Calculated properties

According to HSE06, Al4HfTiO10 [Amm2] (remark: doubtful: the cell and its end members may not have kept one structure) has a ΔE_mix vs. Cmcm Al2TiO5 and Cmcm Al2HfO5 of 3.423 meV atom⁻¹.